Calculated properties

Compound & Space group & Case & Functional & Remark & Result \\
\hline
LaMnNP & P4/nmm & +1.5% biaxial strain in the (001) plane & MACE-MPA-0 (machine-learned potential) & - & total energy per atom referenced to zero strain 4.565 meV atom⁻¹; mean in-plane stress σ$_{∥}$ (positive = tensile) 3.230 GPa \\
Ba$_{6}$SnO$_{8}$ & Fm-3m & (001) biaxial strain, ε = +3% & HSE06 & doubtful: two programs disagree under PBEsol & total energy per atom referenced to zero strain 14.73 meV atom⁻¹ \\
Ce2O3 & P-3m1 & -1.5% biaxial strain in the (11-20) plane & SevenNet-l3i5 (machine-learned potential) & - & total energy per atom referenced to zero strain 3.398 meV atom⁻¹; mean in-plane stress σ$_{∥}$ (positive = tensile) -2.364 GPa \\
Te$_{2}$PtS$_{6}$ & C2/m & +1.5% axial strain along [010] at fixed cross-section & r2SCAN+D3(BJ) & - & total energy per atom referenced to zero strain 2.011 meV atom⁻¹; σ$_{uniaxial}$ (tensile > 0) 1.879 GPa \\